crystal; space group; theory; volume per atom [Å3/atom]
Bi2CuBr3; C2/m; vdW-DF-cx; 30.3